Relaxed structures from a DFT study of P at the coincidence interface of Cu(111) with N-terminated wurtzite AlN(000-1)

They can include metastable forms and reference structures, such as a clean host or a free molecule. Learned potentials proposed many of the starting structures, and made any amorphous part.

A periodic cell (Al36Cu87N36P), relaxed in r2SCAN with the first 31 atoms held:
160
Lattice="8.849 2.1896 0 -6.3207 6.5687 0 0 0 24.7168" pbc="T T T"
N 1.268 1.197 20.802
N 4.221 1.946 20.802
N 7.165 2.668 20.793
N -0.849 3.388 20.788
N 2.096 4.128 20.802
N 5.052 4.867 20.788
N -2.939 5.585 20.788
N -0.002 6.317 20.793
N 2.95 7.044 20.793
Al 0.83 2.898 21.421
Al 3.788 3.657 21.421
Al -4.21 4.382 21.43
Al 6.73 4.368 21.43
Al -1.256 5.09 21.43
Al 1.677 5.837 21.444
Al -3.354 7.285 21.421
Al -0.411 8.023 21.444
Al 2.526 8.738 21.444
Cu -1.247 3.169 23.728
Cu 5.062 5.321 23.728
Cu -2.551 5.35 23.728
Cu -0.003 0.985 23.821
Cu 6.315 3.136 23.768
Cu 0.018 5.347 23.768
Cu 2.548 5.335 23.821
Cu -5.069 5.356 23.768
Cu -1.281 7.52 23.821
Cu 1.264 7.533 23.75
Cu 2.514 0.971 23.884
Cu 3.793 3.137 23.884
Cu 1.278 3.162 23.884
Cu -3.799 4.606 1.125
Cu -1.265 4.619 1.128
Cu 6.33 4.611 1.124
Cu -0.006 2.427 1.179
Cu 2.53 2.422 1.217
Cu 5.071 2.414 1.187
Cu 7.584 2.416 1.167
Cu 1.264 4.627 1.19
Cu 3.8 4.617 1.175
Cu -5.07 6.793 1.189
Cu -2.527 6.79 1.177
Cu 0.006 6.803 1.169
Cu 2.521 6.806 1.167
Cu -1.272 1.695 3.223
Cu 1.263 1.689 3.243
Cu 3.8 1.684 3.241
Cu 6.321 1.689 3.235
Cu -2.529 3.884 3.202
Cu -0.008 3.881 3.23
Cu 2.526 3.886 3.241
Cu 5.06 3.889 3.219
Cu -3.788 6.062 3.225
Cu -1.26 6.063 3.231
Cu 1.261 6.071 3.24
Cu 3.791 6.076 3.221
Cu 2.522 8.261 3.236
Cu -0.002 0.976 5.29
Cu 2.534 0.955 5.299
Cu 3.796 3.148 5.283
Cu -1.269 3.164 5.303
Cu 1.263 3.157 5.299
Cu 6.318 3.156 5.284
Cu -5.061 5.342 5.287
Cu -2.526 5.339 5.306
Cu -0.003 5.336 5.315
Cu 2.525 5.337 5.3
Cu 5.057 5.345 5.286
Cu -1.264 7.521 5.306
Cu 1.255 7.526 5.293
Cu 2.533 2.419 7.341
Cu 5.066 2.424 7.344
Cu 7.603 2.418 7.317
Cu -3.811 4.599 7.348
Cu 3.792 4.583 7.344
Cu -5.061 6.802 7.34
Cu 2.515 6.784 7.338
Cu 0.014 2.455 7.367
Cu -1.271 4.632 7.425
Cu 1.242 4.608 7.391
Cu 6.334 4.602 7.352
Cu -2.525 6.799 7.393
Cu -0.025 6.795 7.384
Cu -1.182 1.654 9.371
Cu 1.304 1.659 9.415
Cu 6.389 1.74 9.378
Cu 3.814 1.759 9.419
Cu -2.597 3.842 9.385
Cu 2.476 3.877 9.428
Cu 5.107 3.872 9.449
Cu -3.817 6.033 9.397
Cu 3.73 6.001 9.405
Cu 1.22 6.088 9.42
Cu 2.56 8.201 9.401
Cu -0.069 3.916 9.587
Cu -1.286 6.169 9.618
Cu 0.113 0.797 11.408
Cu 2.739 0.835 11.408
Cu 5.235 1.346 11.415
Cu -2.136 2.496 11.4
Cu 1.206 3.025 11.445
Cu 3.8 3.384 11.425
Cu -3.895 4.483 11.397
P -1.538 4.795 11.413
Cu 2.37 5.393 11.423
Cu 1.314 7.56 11.471
N -1.275 5.06 13.126
N 8.814 2.196 13.227
N 1.707 5.84 13.229
N 0.853 2.92 13.344
N 3.794 3.635 13.338
N -4.211 4.376 13.309
N 6.727 4.374 13.31
N -3.377 7.284 13.332
N -0.435 7.989 13.251
Al 7.13 2.669 13.828
Al 0.022 6.301 13.793
Al 2.959 7.071 13.825
Al 1.255 1.203 13.873
Al 4.205 1.931 13.884
Al -0.835 3.344 13.869
Al 2.116 4.135 13.884
Al 5.047 4.862 13.863
Al -2.98 5.593 13.869
N -0.009 6.293 15.71
N 2.943 7.056 15.75
N 1.255 1.199 15.783
N 4.213 1.932 15.788
N 7.152 2.658 15.752
N -0.848 3.402 15.764
N 2.106 4.133 15.788
N 5.05 4.858 15.781
N -2.933 5.581 15.764
Al 0.842 2.91 16.371
Al 3.793 3.64 16.379
Al 6.733 4.363 16.36
Al -1.26 5.095 16.383
Al 1.683 5.836 16.359
Al 4.629 6.561 16.359
Al -3.375 7.285 16.373
Al -0.423 8.003 16.356
Al 2.514 8.748 16.37
N 0.84 2.907 18.281
N 3.789 3.639 18.288
N 6.739 4.366 18.271
N -1.26 5.098 18.279
N 1.682 5.834 18.27
N 4.633 6.566 18.27
N -3.372 7.287 18.283
N -0.421 8.009 18.268
N 2.522 8.748 18.278
Al 1.261 1.202 18.885
Al 4.217 1.935 18.884
Al 7.158 2.663 18.881
Al -0.847 3.389 18.879
Al 2.102 4.129 18.884
Al 5.054 4.862 18.874
Al -2.948 5.584 18.88
Al 0.002 6.315 18.889
Al 2.947 7.048 18.881

A periodic cell (Al36Cu87N36P), relaxed in r2SCAN with the first 31 atoms held:
160
Lattice="8.849 2.1896 0 -6.3207 6.5687 0 0 0 24.7168" pbc="T T T"
N 1.268 1.197 20.802
N 4.221 1.946 20.802
N 7.165 2.668 20.793
N -0.849 3.388 20.788
N 2.096 4.128 20.802
N 5.052 4.867 20.788
N -2.939 5.585 20.788
N -0.002 6.317 20.793
N 2.95 7.044 20.793
Al 0.83 2.898 21.421
Al 3.788 3.657 21.421
Al -4.21 4.382 21.43
Al 6.73 4.368 21.43
Al -1.256 5.09 21.43
Al 1.677 5.837 21.444
Al -3.354 7.285 21.421
Al -0.411 8.023 21.444
Al 2.526 8.738 21.444
Cu -1.247 3.169 23.728
Cu 5.062 5.321 23.728
Cu -2.551 5.35 23.728
Cu -0.003 0.985 23.821
Cu 6.315 3.136 23.768
Cu 0.018 5.347 23.768
Cu 2.548 5.335 23.821
Cu -5.069 5.356 23.768
Cu -1.281 7.52 23.821
Cu 1.264 7.533 23.75
Cu 2.514 0.971 23.884
Cu 3.793 3.137 23.884
Cu 1.278 3.162 23.884
Cu -3.801 4.608 1.125
Cu -1.265 4.621 1.124
Cu 6.329 4.61 1.121
Cu -0.008 2.43 1.177
Cu 2.528 2.423 1.217
Cu 5.07 2.415 1.191
Cu 7.584 2.417 1.167
Cu 1.265 4.63 1.19
Cu 3.799 4.617 1.176
Cu -5.071 6.796 1.193
Cu -2.528 6.792 1.174
Cu 0.008 6.805 1.165
Cu 2.522 6.81 1.171
Cu -1.271 1.696 3.221
Cu 1.256 1.695 3.245
Cu 3.796 1.688 3.236
Cu 6.325 1.69 3.237
Cu -2.528 3.885 3.193
Cu -0.008 3.887 3.227
Cu 2.527 3.889 3.243
Cu 5.064 3.891 3.22
Cu -3.786 6.065 3.223
Cu -1.258 6.068 3.222
Cu 1.265 6.078 3.239
Cu 3.792 6.079 3.225
Cu 2.525 8.268 3.246
Cu -0.004 0.981 5.314
Cu 2.523 0.96 5.288
Cu 3.8 3.148 5.282
Cu -1.268 3.156 5.293
Cu 1.264 3.164 5.306
Cu 6.323 3.152 5.294
Cu -5.055 5.345 5.295
Cu -2.524 5.334 5.291
Cu 0.002 5.347 5.303
Cu 2.524 5.343 5.302
Cu 5.058 5.342 5.285
Cu -1.266 7.529 5.292
Cu 1.266 7.537 5.304
Cu 2.544 2.41 7.345
Cu 3.78 4.585 7.336
Cu -2.54 6.799 7.341
Cu 5.07 2.42 7.357
Cu 7.607 2.435 7.368
Cu 0.023 2.451 7.379
Cu -3.794 4.596 7.356
Cu -1.266 4.624 7.366
Cu 1.253 4.631 7.389
Cu 6.319 4.599 7.351
Cu -5.06 6.795 7.359
Cu 0.003 6.845 7.357
Cu 2.526 6.791 7.356
Cu 1.317 1.6 9.442
Cu -1.167 1.716 9.43
Cu 3.818 1.726 9.428
Cu 2.489 3.863 9.448
Cu 5.084 3.901 9.415
P -0.05 3.986 9.439
Cu -3.778 6.005 9.426
Cu 3.773 6.01 9.386
Cu -1.281 6.172 9.407
Cu 2.55 8.182 9.441
Cu 6.386 1.772 9.472
Cu -2.511 3.863 9.457
Cu 1.216 6.077 9.477
Cu 0.053 0.759 11.436
Cu 2.663 0.848 11.415
Cu 0.9 3.15 11.365
Cu 3.837 3.3 11.418
Cu -3.933 4.439 11.402
Cu 6.445 4.444 11.415
Cu -1.182 4.775 11.382
Cu -1.161 7.633 11.439
Cu 2.504 5.401 11.452
Cu 1.257 7.481 11.566
N 8.813 2.192 13.248
N 1.718 5.852 13.222
N -0.423 7.974 13.241
N 0.84 2.913 13.287
N 3.791 3.63 13.319
N -4.206 4.376 13.299
N 6.717 4.361 13.307
N -1.26 5.077 13.277
N -3.38 7.286 13.318
Al 7.127 2.662 13.842
Al -2.936 5.584 13.847
Al 0.011 6.276 13.833
Al 2.971 7.072 13.841
Al 1.253 1.21 13.865
Al 4.213 1.925 13.874
Al -0.855 3.374 13.852
Al 2.104 4.127 13.857
Al 5.042 4.862 13.865
N 1.256 1.205 15.774
N 4.217 1.93 15.781
N 7.151 2.655 15.76
N -0.846 3.385 15.772
N 2.102 4.129 15.769
N 5.046 4.857 15.782
N -2.943 5.585 15.771
N 0.008 6.304 15.751
N 2.948 7.054 15.758
Al 0.839 2.909 16.371
Al 3.788 3.637 16.37
Al 6.733 4.362 16.361
Al -1.26 5.091 16.361
Al 1.691 5.832 16.366
Al 4.635 6.564 16.362
Al -3.374 7.284 16.368
Al -0.421 8.004 16.369
Al 2.517 8.749 16.367
N 0.842 2.907 18.284
N 3.788 3.638 18.284
N 6.737 4.364 18.276
N -1.26 5.096 18.275
N 1.688 5.83 18.278
N 4.633 6.564 18.276
N -3.372 7.289 18.283
N -0.422 8.012 18.279
N 2.524 8.749 18.279
Al 1.262 1.203 18.883
Al 4.215 1.936 18.883
Al 7.159 2.664 18.88
Al -0.848 3.39 18.872
Al 2.103 4.127 18.884
Al 5.053 4.86 18.871
Al -2.945 5.584 18.872
Al 0.001 6.311 18.881
Al 2.95 7.048 18.88

A periodic cell (Al36Cu87N36P), relaxed in r2SCAN with the first 31 atoms held:
160
Lattice="8.849 2.1896 0 -6.3207 6.5687 0 0 0 24.7168" pbc="T T T"
N 1.268 1.197 20.802
N 4.221 1.946 20.802
N 7.165 2.668 20.793
N -0.849 3.388 20.788
N 2.096 4.128 20.802
N 5.052 4.867 20.788
N -2.939 5.585 20.788
N -0.002 6.317 20.793
N 2.95 7.044 20.793
Al 0.83 2.898 21.421
Al 3.788 3.657 21.421
Al -4.21 4.382 21.43
Al 6.73 4.368 21.43
Al -1.256 5.09 21.43
Al 1.677 5.837 21.444
Al -3.354 7.285 21.421
Al -0.411 8.023 21.444
Al 2.526 8.738 21.444
Cu -1.247 3.169 23.728
Cu 5.062 5.321 23.728
Cu -2.551 5.35 23.728
Cu -0.003 0.985 23.821
Cu 6.315 3.136 23.768
Cu 0.018 5.347 23.768
Cu 2.548 5.335 23.821
Cu -5.069 5.356 23.768
Cu -1.281 7.52 23.821
Cu 1.264 7.533 23.75
Cu 2.514 0.971 23.884
Cu 3.793 3.137 23.884
Cu 1.278 3.162 23.884
Cu -3.793 4.606 1.127
Cu -1.26 4.62 1.123
Cu 6.334 4.61 1.124
Cu -0.002 2.428 1.175
Cu 2.533 2.422 1.21
Cu 5.075 2.415 1.185
Cu 7.59 2.418 1.163
Cu 1.27 4.628 1.188
Cu 3.805 4.617 1.172
Cu -5.063 6.793 1.188
Cu -2.522 6.791 1.172
Cu 0.012 6.804 1.163
Cu 2.529 6.808 1.163
Cu -1.259 1.694 3.223
Cu 1.268 1.69 3.237
Cu 3.806 1.687 3.23
Cu 6.335 1.691 3.225
Cu -2.513 3.88 3.202
Cu 0.002 3.882 3.224
Cu 2.537 3.884 3.233
Cu 5.07 3.888 3.217
Cu -3.774 6.061 3.221
Cu -1.25 6.063 3.219
Cu 1.273 6.075 3.23
Cu 3.804 6.077 3.217
Cu 2.536 8.263 3.231
Cu 0.016 0.973 5.3
Cu 2.541 0.958 5.283
Cu 3.809 3.146 5.284
Cu -1.243 3.155 5.31
Cu 1.278 3.156 5.29
Cu 6.335 3.156 5.284
Cu -5.036 5.345 5.28
Cu -2.504 5.33 5.298
Cu 0.013 5.337 5.296
Cu 2.541 5.335 5.279
Cu 5.075 5.342 5.279
Cu -1.256 7.532 5.274
Cu 1.278 7.536 5.279
Cu 2.543 2.408 7.345
Cu 5.087 2.425 7.348
Cu 7.621 2.424 7.332
Cu 3.815 4.591 7.325
Cu -2.525 6.8 7.334
Cu 0.001 6.825 7.311
Cu 2.546 6.783 7.304
Cu 0.048 2.446 7.394
Cu -3.781 4.595 7.351
Cu -1.23 4.609 7.417
Cu 1.259 4.607 7.369
Cu 6.348 4.611 7.35
Cu -5.03 6.784 7.356
Cu 2.531 3.874 9.343
Cu 1.221 6.126 9.328
Cu 1.317 1.613 9.423
Cu -1.212 1.689 9.37
Cu 3.853 1.726 9.41
Cu 6.399 1.755 9.427
Cu -2.523 3.874 9.443
Cu 5.1 3.903 9.448
Cu -3.747 5.999 9.449
Cu 3.738 6.011 9.396
Cu -1.247 6.158 9.383
Cu 2.574 8.187 9.383
Cu -0.008 3.906 9.71
Cu 0.031 0.816 11.372
Cu 2.691 0.904 11.427
Cu 3.698 3.339 11.421
Cu -4.007 4.431 11.405
Cu 6.524 4.554 11.393
Cu -1.55 5.005 11.421
Cu 1.88 5.114 11.367
Cu -1.095 7.698 11.424
P 1.182 2.879 11.516
Cu 1.376 7.472 11.475
N 8.801 2.193 13.211
N 0.865 2.914 13.242
N 1.681 5.832 13.22
N 3.793 3.624 13.348
N 6.732 4.367 13.292
N -1.275 5.086 13.317
N 4.631 6.563 13.309
N -0.442 7.983 13.254
N -3.394 7.287 13.352
Al 7.116 2.659 13.824
Al -0.01 6.293 13.841
Al 2.948 7.057 13.809
Al 1.245 1.154 13.892
Al 4.207 1.922 13.892
Al -0.88 3.394 13.851
Al 2.144 4.167 13.905
Al 5.048 4.858 13.853
Al -2.957 5.583 13.873
N 7.146 2.657 15.75
N 2.935 7.051 15.74
N 1.242 1.208 15.778
N 4.208 1.929 15.798
N -0.834 3.383 15.756
N 2.093 4.125 15.785
N 5.048 4.857 15.778
N -2.955 5.584 15.789
N 0.001 6.308 15.761
Al 0.834 2.908 16.396
Al 3.793 3.637 16.378
Al 6.734 4.362 16.357
Al -1.266 5.093 16.361
Al 1.68 5.838 16.375
Al 4.622 6.561 16.36
Al -3.38 7.284 16.379
Al -0.426 8.008 16.373
Al 2.504 8.742 16.369
N 0.839 2.906 18.292
N 3.786 3.64 18.287
N 6.737 4.366 18.27
N -1.263 5.093 18.273
N 1.684 5.83 18.28
N 4.626 6.562 18.274
N -3.378 7.289 18.288
N -0.424 8.014 18.282
N 2.52 8.747 18.276
Al 1.258 1.2 18.891
Al 4.213 1.936 18.886
Al 7.157 2.665 18.883
Al -0.852 3.391 18.88
Al 2.103 4.129 18.891
Al 5.052 4.861 18.873
Al -2.95 5.582 18.873
Al -0.003 6.312 18.884
Al 2.946 7.047 18.886

A periodic cell (Al36Cu87N36P), relaxed in r2SCAN with the first 31 atoms held:
160
Lattice="8.849 2.1896 0 -6.3207 6.5687 0 0 0 24.7168" pbc="T T T"
N 1.268 1.197 20.802
N 4.221 1.946 20.802
N 7.165 2.668 20.793
N -0.849 3.388 20.788
N 2.096 4.128 20.802
N 5.052 4.867 20.788
N -2.939 5.585 20.788
N -0.002 6.317 20.793
N 2.95 7.044 20.793
Al 0.83 2.898 21.421
Al 3.788 3.657 21.421
Al -4.21 4.382 21.43
Al 6.73 4.368 21.43
Al -1.256 5.09 21.43
Al 1.677 5.837 21.444
Al -3.354 7.285 21.421
Al -0.411 8.023 21.444
Al 2.526 8.738 21.444
Cu -1.247 3.169 23.728
Cu 5.062 5.321 23.728
Cu -2.551 5.35 23.728
Cu -0.003 0.985 23.821
Cu 6.315 3.136 23.768
Cu 0.018 5.347 23.768
Cu 2.548 5.335 23.821
Cu -5.069 5.356 23.768
Cu -1.281 7.52 23.821
Cu 1.264 7.533 23.75
Cu 2.514 0.971 23.884
Cu 3.793 3.137 23.884
Cu 1.278 3.162 23.884
Cu -3.795 4.607 1.122
Cu -1.259 4.621 1.124
Cu 6.335 4.61 1.121
Cu 0 2.426 1.18
Cu 2.535 2.421 1.218
Cu 5.077 2.412 1.187
Cu 7.588 2.415 1.169
Cu 1.271 4.628 1.188
Cu 3.807 4.616 1.176
Cu -5.068 6.793 1.192
Cu -2.524 6.791 1.176
Cu 0.011 6.803 1.168
Cu 2.526 6.806 1.167
Cu -1.261 1.692 3.22
Cu 1.274 1.686 3.247
Cu 3.809 1.684 3.242
Cu 6.332 1.685 3.241
Cu -2.518 3.884 3.193
Cu 0.004 3.882 3.223
Cu 2.54 3.889 3.238
Cu 5.073 3.884 3.216
Cu -3.78 6.064 3.223
Cu -1.251 6.065 3.227
Cu 1.272 6.072 3.239
Cu 3.806 6.078 3.219
Cu 2.528 8.257 3.243
Cu 2.55 0.948 5.31
Cu 0.013 0.963 5.296
Cu 3.814 3.146 5.282
Cu -1.25 3.155 5.284
Cu 1.286 3.155 5.29
Cu 6.338 3.15 5.29
Cu -5.049 5.341 5.294
Cu -2.518 5.334 5.296
Cu 0.015 5.336 5.303
Cu 2.546 5.345 5.293
Cu 5.074 5.338 5.278
Cu -1.251 7.521 5.312
Cu 1.266 7.523 5.315
Cu 0.041 2.437 7.337
Cu 2.562 2.407 7.347
Cu -3.808 4.588 7.348
Cu 3.808 4.589 7.331
Cu 6.358 4.618 7.346
Cu 5.091 2.445 7.351
Cu 7.62 2.418 7.353
Cu -1.254 4.609 7.359
Cu 1.296 4.606 7.365
Cu -5.038 6.79 7.365
Cu -2.512 6.785 7.391
Cu 0.004 6.801 7.391
Cu 2.523 6.792 7.36
Cu -1.173 1.71 9.38
Cu 1.318 1.666 9.422
Cu 3.856 1.727 9.445
Cu -2.544 3.866 9.439
Cu -0.019 3.899 9.436
Cu 2.518 3.863 9.432
Cu 5.113 3.912 9.419
Cu 3.742 6.022 9.385
P -1.236 6.182 9.426
Cu 2.597 8.218 9.45
Cu 6.434 1.788 9.468
Cu -3.756 6.02 9.46
Cu 1.204 6.089 9.481
Cu 0.019 0.883 11.426
Cu 2.642 0.908 11.438
Cu 1.142 3.097 11.418
Cu 3.876 3.305 11.422
Cu -3.993 4.397 11.408
Cu 6.548 4.542 11.395
Cu -1.37 5.004 11.351
Cu 2.419 5.345 11.441
Cu -1.084 7.584 11.422
Cu 1.393 7.535 11.575
N 8.8 2.19 13.221
N 1.712 5.851 13.229
N -0.439 7.978 13.237
N 0.84 2.914 13.317
N 3.788 3.631 13.322
N 6.718 4.367 13.295
N -1.271 5.081 13.268
N 4.636 6.566 13.308
N -3.394 7.286 13.33
Al 7.115 2.665 13.831
Al -0.857 3.385 13.841
Al 0.004 6.279 13.826
Al 2.965 7.072 13.844
Al 1.239 1.204 13.874
Al 4.202 1.924 13.876
Al 2.105 4.131 13.874
Al 5.042 4.861 13.861
Al -2.946 5.585 13.854
N 0.003 6.306 15.747
N 1.247 1.201 15.78
N 4.21 1.931 15.783
N 7.145 2.657 15.751
N -0.851 3.39 15.767
N 2.101 4.131 15.78
N 5.044 4.857 15.779
N -2.948 5.587 15.775
N 2.942 7.057 15.758
Al 0.832 2.911 16.369
Al 3.788 3.638 16.374
Al 6.731 4.364 16.358
Al -1.264 5.093 16.361
Al 1.685 5.835 16.368
Al 4.63 6.564 16.362
Al -3.38 7.284 16.37
Al -0.426 8.005 16.366
Al 2.509 8.75 16.372
N 0.839 2.908 18.283
N 3.787 3.639 18.287
N 6.735 4.365 18.273
N -1.262 5.097 18.275
N 1.684 5.832 18.279
N 4.63 6.564 18.276
N -3.375 7.289 18.285
N -0.424 8.013 18.278
N 2.519 8.749 18.281
Al 1.259 1.204 18.883
Al 4.213 1.936 18.883
Al 7.156 2.665 18.881
Al -0.85 3.391 18.872
Al 2.101 4.128 18.883
Al 5.052 4.861 18.872
Al -2.947 5.584 18.872
Al -0.001 6.313 18.881
Al 2.947 7.048 18.881

A periodic cell (Al36Cu88N36P), relaxed in r2SCAN with the first 31 atoms held:
161
Lattice="8.849 2.1896 0 -6.3207 6.5687 0 0 0 24.7168" pbc="T T T"
N 1.268 1.197 20.802
N 4.221 1.946 20.802
N 7.165 2.668 20.793
N -0.849 3.388 20.788
N 2.096 4.128 20.802
N 5.052 4.867 20.788
N -2.939 5.585 20.788
N -0.002 6.317 20.793
N 2.95 7.044 20.793
Al 0.83 2.898 21.421
Al 3.788 3.657 21.421
Al -4.21 4.382 21.43
Al 6.73 4.368 21.43
Al -1.256 5.09 21.43
Al 1.677 5.837 21.444
Al -3.354 7.285 21.421
Al -0.411 8.023 21.444
Al 2.526 8.738 21.444
Cu -1.247 3.169 23.728
Cu 5.062 5.321 23.728
Cu -2.551 5.35 23.728
Cu -0.003 0.985 23.821
Cu 6.315 3.136 23.768
Cu 0.018 5.347 23.768
Cu 2.548 5.335 23.821
Cu -5.069 5.356 23.768
Cu -1.281 7.52 23.821
Cu 1.264 7.533 23.75
Cu 2.514 0.971 23.884
Cu 3.793 3.137 23.884
Cu 1.278 3.162 23.884
Cu -3.788 4.64 1.119
Cu 6.338 4.642 1.123
Cu -1.256 4.652 1.121
Cu 5.08 2.446 1.184
Cu 7.591 2.447 1.163
Cu 0.001 2.458 1.169
Cu 2.539 2.454 1.211
Cu 3.812 4.649 1.167
Cu 1.274 4.66 1.181
Cu -5.061 6.826 1.187
Cu -2.521 6.824 1.174
Cu 0.014 6.835 1.161
Cu 2.532 6.839 1.16
Cu 3.815 1.749 3.233
Cu 6.339 1.747 3.228
Cu -1.253 1.75 3.213
Cu 1.276 1.753 3.23
Cu -2.511 3.945 3.193
Cu 0.013 3.943 3.215
Cu 5.077 3.95 3.214
Cu 2.547 3.95 3.23
Cu -3.773 6.125 3.221
Cu -1.245 6.125 3.215
Cu 1.28 6.135 3.222
Cu 3.813 6.139 3.208
Cu 2.542 8.32 3.228
Cu 0.032 1.053 5.282
Cu 2.549 1.052 5.282
Cu -1.241 3.241 5.269
Cu 1.294 3.247 5.285
Cu 3.819 3.241 5.28
Cu 6.341 3.238 5.273
Cu -5.028 5.434 5.29
Cu -2.507 5.43 5.29
Cu 0.022 5.434 5.277
Cu 2.557 5.438 5.274
Cu 5.084 5.439 5.276
Cu -1.249 7.615 5.289
Cu 1.29 7.623 5.281
Cu 0.044 2.548 7.328
Cu 5.09 2.545 7.342
Cu 7.631 2.548 7.321
Cu -1.23 4.727 7.332
Cu 1.294 4.743 7.332
Cu 3.82 4.722 7.327
Cu 6.36 4.719 7.326
Cu 0.029 6.942 7.328
Cu 2.555 6.91 7.337
Cu 1.312 0.332 7.371
Cu 2.566 2.535 7.351
Cu -3.768 4.717 7.373
Cu -2.522 6.919 7.363
Cu -1.206 6.226 9.349
Cu 1.304 1.807 9.378
Cu -1.168 1.857 9.391
Cu 3.859 1.857 9.41
Cu 6.391 1.916 9.407
Cu -2.445 4 9.389
Cu 0.04 4.041 9.422
Cu 2.522 4.029 9.4
Cu 5.097 4.066 9.404
Cu 1.24 6.24 9.406
Cu 3.77 6.174 9.417
Cu 2.558 8.362 9.39
Cu -3.7 6.148 9.507
Cu 0.07 1 11.429
Cu 1.219 3.128 11.409
Cu 3.794 3.377 11.421
Cu 6.446 3.645 11.422
Cu -1.229 4.902 11.352
Cu -5.012 5.491 11.444
Cu 2.296 5.485 11.429
Cu 5.114 5.695 11.396
Cu -1.154 7.71 11.372
P 2.787 0.964 11.48
Cu 1.256 7.728 11.467
N 4.616 6.527 13.215
N -3.409 7.275 13.238
N 0.823 2.87 13.318
N 6.698 4.29 13.283
N -1.285 5.042 13.264
N 1.699 5.786 13.288
N -0.435 7.934 13.251
N 2.52 8.706 13.256
N 3.772 3.584 13.367
Al -0.881 3.333 13.811
Al -2.952 5.518 13.818
Al -0.003 6.232 13.825
Al 1.209 1.188 13.915
Al 4.237 1.909 13.899
Al 7.133 2.604 13.869
Al 2.087 4.083 13.894
Al 5.031 4.811 13.876
Al 2.941 6.993 13.881
N -2.967 5.568 15.732
N 1.256 1.17 15.789
N 4.205 1.891 15.785
N 7.151 2.62 15.771
N -0.864 3.354 15.751
N 2.092 4.093 15.799
N 5.041 4.835 15.78
N -0.006 6.274 15.752
N 2.944 7.019 15.775
Al -1.276 5.062 16.346
Al 0.819 2.886 16.379
Al 3.78 3.61 16.38
Al 6.729 4.335 16.366
Al 1.674 5.799 16.378
Al 4.63 6.538 16.377
Al -3.38 7.253 16.396
Al -0.426 7.968 16.381
Al 2.514 8.714 16.391
N 0.833 2.889 18.285
N 3.786 3.622 18.285
N 6.732 4.348 18.273
N -1.271 5.08 18.261
N 1.681 5.815 18.281
N 4.632 6.55 18.276
N -3.376 7.271 18.29
N -0.427 7.996 18.281
N 2.521 8.732 18.285
Al 1.257 1.189 18.896
Al 4.213 1.923 18.894
Al 7.155 2.65 18.889
Al -0.855 3.377 18.879
Al 2.098 4.111 18.889
Al 5.05 4.844 18.881
Al -2.947 5.568 18.887
Al -0.006 6.294 18.886
Al 2.945 7.03 18.891
